{"compound": "SiCO4", "space_group": "P1, triclinic", "method": "PBEsol", "mean interatomic distance between carbon and its 4 nearest neighbouring atoms [angstrom]": 1.387}